Simulation summary

| formula | space group | system | theory | mean atomic volume [Å³/atom] |
|---|---|---|---|---|
| trigonal S5 Se1 Ta1 Ti2 | P3m1, no. 156 | external pressure of 6 GPa | rVV10 | 18.1 |
| Y2GeBr2 | C2/m | - | rVV10 | 29.2 |